Calculated properties

Q: What does r²SCAN give for Ag₃Ca₄Ge (R-3m)?
A: The minimum Ca–Ag interatomic distance is 3.10 Å and the minimum Ca–Ge interatomic distance is 3.13 Å.

Q: What does r²SCAN give for NaRbGeO₃ (Pna2₁)?
A: The electron density-of-states effective mass is 0.42 m₀, the 300 K effective density of conduction-band states N_C is 6.9e+18 cm⁻³, the energy of the next conduction band above the lowest one is 1.21 eV, the hole mass is 6.7 m₀, the density of states effective mass of holes is 8.9 m₀ and the effective density of states at the valence band edge at 300 K is 6.7e+20 cm⁻³.